Within DFT (PBEsol), Au2AgAl in Cmmm (on the lattice of Au2AgZn) is found to have a mean distance to the nearest neighbour of 2.814 Å and a mean distance from the Al site to its 12 nearest neighbours of 2.844 Å.